First-principles data

bare Ru(0001) versus amorphous Si₃N₄ with 4.3 NH₂ and 4.3 NH per nm², initial uptake of tricarbonyl(2,3-dimethylbutadiene)ruthenium after the inhibitor aniline (100 Pa; a layer with a one-molecule gap in each cell wherever it stays), precursor pressure of 10 Pa
functional: transition-state theory on optB88-vdW//r²SCAN+rVV10 (no better than guessing on published processes)
remark: r2SCAN+rVV10 missed its lab check on sticking probabilities; first steps on ideal surfaces, not a film's selectivity; one patch of a glass that a learned potential made; the slab has a lower form; this approach missed its lab check on selectivity; uptake on Ru(0001) may be too high
log10(R_Ru(0001)/R_Si₃N₄) for uptake at 150 °C: 14.2
log10(R_Ru(0001)/R_Si₃N₄) for uptake at 250 °C: 12.3
log10(R_Ru(0001)/R_Si₃N₄) for uptake at 350 °C: 11.0